According to DFT-PBEsol, monoclinic Cu3SrBa2O6 (#12) (biaxially strained by +0.8% in the (100) plane) (remark: doubtful: the average over energy may be far from the value at the Fermi level itself, and can even change the other way) has a mean density of states in a window of roughly ±0.4 eV centred on EF of 0.294 states/eV per atom. At the TPSS level, tetragonal TaGe2 (#140) shows a mean density of states in a window of roughly ±0.4 eV centred on EF of 0.581 states/eV per atom. At the r2SCAN+rVV10 level, trigonal Zr3HfSTe7 (#156) shows a mean density of states in a window of roughly ±0.4 eV centred on EF of 0.256 states/eV per atom. According to DFT (r2SCAN), rhombohedral MgPd3 (#166) has a mean density of states in a window of roughly ±0.4 eV centred on EF of 0.779 states/eV per atom and a highest phonon frequency at q = 0 for the cell used in the calculation of 254.8 cm^-1. At the r2SCAN+D3(BJ)-ATM+SOC level, ZrMoSn2S8 (C2/m) shows a mean density of states in a window of roughly ±0.4 eV centred on EF of 0.432 states/eV per atom. At the DFT-PBEsol level, orthorhombic Pd2YLaMg2Si4 (#21) shows a mean density of states in a window of roughly ±0.4 eV centred on EF of 0.251 states/eV per atom, a VRH shear modulus G of 64.30 GPa, an aggregate Young's modulus Y (VRH) of 160.3 GPa, a highest phonon frequency at q = 0 for the cell used in the calculation of 456.9 cm^-1, an energy of mixing ΔE_mix (reference states: MgLaPdSi2 and MgYPdSi2, both in space group I-4m2) of 8.099 meV/atom and a Poisson's ratio from the Hill-averaged bulk and shear moduli of 0.247. At the DFT (r2SCAN) level, orthorhombic In3Nb2HfTi6 (#65) ((001) in-plane biaxial strain of +2.4%, no out-of-plane cell relaxation) shows a mean density of states in a window of roughly ±0.4 eV centred on EF of 1.129 states/eV per atom, a strain energy of 15.74 meV/atom and a ⟨σ∥⟩ (tension positive) of 5.344 GPa. According to DFT (LDA), monoclinic Ti4S3O3 (#5) has a mean density of states in a window of roughly ±0.4 eV centred on EF of 0.655 states/eV per atom, a spin polarization near the Fermi level of -0.02 % and a largest local magnetic moment (spin contribution) of 0.110 μ_B. At the HSE12 level, monoclinic Sb2AsSe (#12) (remark: doubtful: the cells may differ in a second way, such as a distortion that only some of them made, so their differences needn't come from the stated change) shows a mean density of states in a window of roughly ±0.4 eV centred on EF of 0.415 states/eV per atom. At the SG4 level, trigonal TiTaN2 (#150) (fixed TaMoN2 cell) shows a mean density of states in a window of roughly ±0.4 eV centred on EF of 0.402 states/eV per atom. According to DFT (LDA), monoclinic Zr2Mg (#12) has a mean density of states in a window of roughly ±0.4 eV centred on EF of 0.934 states/eV per atom. At the r2SCAN+rVV10 level, orthorhombic Fe4SbAs (#74) shows a mean density of states in a window of roughly ±0.4 eV centred on EF of 0.495 states/eV per atom, a spin polarization near the Fermi level of -27.89 % and a largest local magnetic moment (spin contribution) of 2.990 μ_B.